DFT results

r2SCAN+D3(BJ) run on MgAl2SnO6 [P-3m1] finished: heat of formation = -2.71 eV atom⁻¹
r²SCAN run on sodium hydrogen selenide [P21/m] finished: cell volume per atom = 19.3 Å3/atom
GGA-PBEsol run on Ce4CuPt3In2 [Amm2] finished: heat of formation = -0.77 eV atom⁻¹
HSE12s run on Ti2W3Ni [C2], at 8 GPa finished: density of states within about 0.2 eV of the Fermi energy = 0.542 states/eV per atom
GGA-PBEsol run on Fe5BGe2 [I4/mcm], +2% biaxial strain in the (100) plane finished: cell volume per atom = 11.1 Å3/atom
MACE-MPA-0 (machine-learned potential) run on WPd9Au2 [I4/mmm] finished: VRH shear modulus G = 60.96 GPa, Young's modulus (Voigt–Reuss–Hill average) = 163.1 GPa, c11 = 256.4 GPa, c12 = 94.08 GPa, c13 = 147.8 GPa, c33 = 217.2 GPa
r2SCAN-L run on BaSrZrTaO6 [P4/nmm], +1.5% shear strain between [001] and [110] finished: density of states within about 0.4 eV of the Fermi energy = 0.203 states/eV per atom
HSE06 run on MnHfF6 [Fm-3m], spins up-up-down-down finished: net spin moment = 0.00 μB/atom
r²SCAN run on Ti2PdNiGa4 [Amm2] finished: density of states within about 0.2 eV of the Fermi energy = 0.610 states/eV per atom
GGA-PBEsol run on ordered Hf0.5Ti1.5BiP [P3m1] finished: heat of formation = -0.85 eV atom⁻¹
HSE06 run on ordered YSc0.5Al0.5N2 [Cmmm] finished: cell volume per atom = 12.5 Å3/atom
rev-vdW-DF2 run on MoSn2S4Se2 [C2/m], -2% biaxial strain in the (001) plane finished: density of states within about 0.2 eV of the Fermi energy = 0.415 states/eV per atom, spin polarisation of the electronic states near the Fermi level = 32.52 %, maximum spin magnetic moment on a single atom = 0.687 μ_B, strain energy per atom = 7.467 meV per atom, mean in-plane stress σ∥ (positive = tensile) = -2.738 GPa